Simulation summary

| formula | method | remark | spread (1σ) over sites adjacent to voids in the lowest barrier for an elementary N2 diffusion step at charge 0 [eV] |
|---|---|---|---|
| single N2 molecule in an interstitial position in amorphous 1:3 In-Zn oxide | DD-PBE0 | a learned potential made the glass; not checked against measurements; a lower hop is often missed; one hop doesn't show how mobile it is; the sites that gave a value needn't be typical | 0.37 |
| an interstitial N2 molecule in amorphous In-Ga oxide (In:Ga = 1:1) | DD-PBE0 | a learned potential made the glass; not checked against measurements; a lower hop is often missed; one hop doesn't show how mobile it is | 1.05 |